Task: estimate the r2SCAN shifted to the HSE06 gap result for orthorhombic PaBa2RbO5 (Immm).
Answer: onset of direct absorption at 1 per μm 5.13 eV, calculated onset above band gap 0.66 eV, onset of direct absorption at 10 per μm 5.77 eV, direct absorption at 589 nm 0.00 per μm and efficiency of an ideal solar cell 0.5 μm thick by direct absorption 0.0 %

Q: What does r2SCAN shifted to the HSE06 gap give for monoclinic PtDyF7 (P2_1/c) (remark: 4f levels left out)?
A: The onset of direct absorption at 1 per μm is 4.82 eV, the calculated onset above band gap is 0.19 eV, the onset of direct absorption at 10 per μm is 7.03 eV, the direct absorption at 589 nm is 0.00 per μm and the efficiency of an ideal solar cell 0.5 μm thick by direct absorption is 0.0 %.

Q: What does r2SCAN+rVV10 shifted to the HSE06 gap give for orthorhombic CuN2H6Cl2 (Cmcm)?
A: The onset of direct absorption at 1 per μm is 3.49 eV, the calculated onset above band gap is 0.15 eV, the onset of direct absorption at 10 per μm is 3.65 eV, the direct absorption at 589 nm is 0.00 per μm and the efficiency of an ideal solar cell 0.5 μm thick by direct absorption is 1.3 %.

Q: What does r2SCAN+rVV10 shifted to the HSE06 gap give for orthorhombic C4H8BrNO2 (P2_12_12_1)?
A: The onset of direct absorption at 1 per μm is 5.94 eV, the calculated onset above band gap is 0.06 eV, the onset of direct absorption at 10 per μm is 7.24 eV, the direct absorption at 589 nm is 0.00 per μm and the efficiency of an ideal solar cell 0.5 μm thick by direct absorption is 0.0 %.